When substitutional manganese on the titanium site (Mn$_\text{Ti}$) (6-fold site) in Ti$_{3}$Nb$_{3}$Si$_{4}$ (space group Amm2) (1 in 9) is calculated with PBEsol, the substitution energy E$_{sub}$ is 1.82 eV. We ran OFR2 on Zn substituting for Cr in Cr3Ge (space group Pm-3n) (1 in 24) (remark: doubtful: it includes the strain energy of another functional's geometry) and found that its substitution energy E$_{sub}$ is 1.61 eV. When substitutional sodium on the silver site (Na$_\text{Ag}$) (site 1 of 2) in Rb$_{2}$Ag$_{2}$GeS$_{4}$ (space group C2/c) (1 in 8) is calculated with optB88-vdW (remark: doubtful: it includes the strain energy of another functional's geometry), the substitution energy E$_{sub}$ is -1.62 eV. We ran GAM on I substituting for Se (site 1 of 2) in Pd5Se4 (space group P21/c) (1 in 16) (remark: doubtful: it includes the strain energy of another functional's geometry) and found that its substitution energy E$_{sub}$ is 0.14 eV. We ran PET-OMAD-S (machine-learned potential) on As substituting for Ge in MgAu6Ge (space group P4/mmm) (1 in 4) and found that its substitution energy E$_{sub}$ is 0.21 eV. We ran vdW-DF on C substituting for N in Ti3AuN (space group Cmcm) (1 in 6) (remark: doubtful: it includes the strain energy of another functional's geometry) and found that its substitution energy E$_{sub}$ is 2.05 eV. We ran PBEsol on substitutional vanadium on the niobium site (site 1 of 2) in niobium(IV) carbide (space group P6$_{3}$/mmc) (1 in 24) and found that its substitution energy E$_{sub}$ is 0.70 eV. We ran MACE-MPA-0 (machine-learned potential) on Te substituting for As (site 5 of 6) in Ga4PAs3 (space group Pm) (1 in 12) and found that its substitution energy E$_{sub}$ is 0.27 eV. We ran HSE06 on substitutional tin on the gallium site (Sn$_\text{Ga}$) in perovskite YGaO$_{3}$ (space group Pnma) (1 in 8) (remark: doubtful: it includes the strain energy of another functional's geometry) and found that its substitution energy E$_{sub}$ is 3.91 eV. When substitutional silicon on the arsenic site (Si$_\text{As}$) in Sr$_{2}$SbSnAs (space group P$\bar{1}$) (1 in 6) is calculated with MACE-MPA-0+D3(BJ) (machine-learned potential), the substitution energy E$_{sub}$ is 1.94 eV. When substitutional tantalum on the titanium site (Ta$_\text{Ti}$) in ZrTiSi$_{2}$O$_{8}$ (space group Cm) (1 in 4) is calculated with optB88-vdW (remark: doubtful: it includes the strain energy of another functional's geometry), the substitution energy E$_{sub}$ is 1.54 eV. When substitutional phosphorus on the germanium site (P$_\text{Ge}$) (next to 1 Ge and 3 Si) in SnGeSi$_{4}$ (space group P3m1) (1 in 6) is calculated with r2SCAN, the substitution energy E$_{sub}$ is 0.71 eV. When substitutional phosphorus on the sulfur site (P$_\text{S}$) (site 1 of 3) in WMo$_{3}$S$_{3}$Se$_{5}$ (space group Pm) (1 in 6) is calculated with HSE06+D3(BJ) (remark: doubtful: it includes the strain energy of another functional's geometry), the substitution energy E$_{sub}$ is 1.97 eV. When Zr substituting for V (next to 3 F and 3 O) in V4O3F5 (space group Imm2) (1 in 12) is calculated with HSE06, the substitution energy E$_{sub}$ is -1.71 eV. We ran PET-OMAD-S (machine-learned potential) on substitutional yttrium on the lanthanum site (Y$_\text{La}$) in La$_{2}$Pd$_{4}$ZnAl$_{3}$ (space group C222) (1 in 8) (remark: doubtful: it relaxed to a cell whose proportions differ from the given one's by over 8%) and found that its substitution energy E$_{sub}$ is -0.08 eV. We ran PET-OMat-S (machine-learned potential) on substitutional platinum on the iron site (Pt$_\text{Fe}$) in FeNi$_{6}$Ge (space group P4/mmm) (1 in 4) and found that its substitution energy E$_{sub}$ is 0.27 eV. When Pb substituting for Al (site 2 of 2) in Ga4Al3As7 (space group P1) (1 in 6) is calculated with r2SCAN+rVV10 (remark: doubtful: it includes the strain energy of another functional's geometry), the substitution energy E$_{sub}$ is 2.30 eV. We ran PBEsol on Cu substituting for Fe (next to 8 Fe) in Mn7Fe9 (space group Pm-3m) (1 in 18) and found that its substitution energy E$_{sub}$ is 0.89 eV. We ran PBEsol on substitutional indium on the zinc site (In$_\text{Zn}$) in CdZnTe$_{2}$ (space group R3m) (1 in 7) (remark: doubtful) and found that its substitution energy E$_{sub}$ is 0.71 eV. We ran rVV10 on substitutional indium on the yttrium site (In$_\text{Y}$) (site 3 of 3) in Y$_{5}$ScN$_{6}$ (space group C2/m) (1 in 15) (remark: doubtful: it includes the strain energy of another functional's geometry) and found that its substitution energy E$_{sub}$ is 4.23 eV. When Be substituting for Zn in Cu2ZnSnS4 (space group I-4) (1 in 4) is calculated with HSE06 (remark: doubtful: it includes the strain energy of another functional's geometry), the substitution energy E$_{sub}$ is -0.27 eV. When substitutional lead on the indium site (Pb$_\text{In}$) (site 2 of 2) in Ni$_{6}$In$_{2}$SnSb (space group P2) (1 in 6) is calculated with rev-vdW-DF2 (remark: doubtful: it includes the strain energy of another functional's geometry), the substitution energy E$_{sub}$ is 0.65 eV. We ran PET-OMAD-S (machine-learned potential) on substitutional tellurium on the selenium site (Te$_\text{Se}$) in AISe (space group R$\bar{3}$m) (1 in 26) and found that its substitution energy E$_{sub}$ is 0.40 eV. When Ga substituting for Zn (next to 4 Se) in HgZnSeTe (space group P-4m2) (1 in 8) is calculated with r2SCAN, the substitution energy E$_{sub}$ is 0.97 eV. We ran r2SCAN+SOC on substitutional hafnium on the calcium site (Hf$_\text{Ca}$) in Ca$_{2}$Pt$_{7}$GaSi$_{3}$ (space group I$\bar{4}$m2) (1 in 4) (remark: doubtful: it includes the strain energy of another functional's geometry) and found that its substitution energy E$_{sub}$ is 0.67 eV. When Ge substituting for Si in V4SiSb2 (space group C2/c) (1 in 4) is calculated with PET-MAD-S 1.6 (machine-learned potential), the substitution energy E$_{sub}$ is 1.12 eV. When substitutional indium on the iron site (In$_\text{Fe}$) in Fe$_{2}$Al$_{3}$Si (space group Fd$\bar{3}$m) (1 in 8) is calculated with MACE-MPA-0 (machine-learned potential), the substitution energy E$_{sub}$ is 3.36 eV. We ran LDA on Na substituting for K in K2Te3 (space group Pnma) (1 in 24) (remark: doubtful: it includes the strain energy of another functional's geometry) and found that its substitution energy E$_{sub}$ is 0.51 eV. We ran BLYP on substitutional platinum on the indium site (Pt$_\text{In}$) in D019 Ti$_{3}$In (1 in 6) (remark: doubtful: it includes the strain energy of another functional's geometry) and found that its substitution energy E$_{sub}$ is -1.19 eV. We ran optB86b-vdW on V substituting for W (14-fold site) in Ta3W4Cr (space group P4/mmm) (1 in 16) (remark: doubtful: it includes the strain energy of another functional's geometry) and found that its substitution energy E$_{sub}$ is 0.03 eV. We ran MACE-MPA-0 (machine-learned potential) on H substituting for O in beta-PbO2 (space group P42/mnm) (1 in 16) and found that its substitution energy E$_{sub}$ is 1.66 eV. When substitutional oxygen on the fluorine site (O$_\text{F}$) (site 1 of 3) in Cs$_{3}$YF$_{6}$ (space group P$\bar{1}$) (1 in 18) is calculated with LDA (remark: doubtful: it includes the strain energy of another functional's geometry), the substitution energy E$_{sub}$ is 4.35 eV.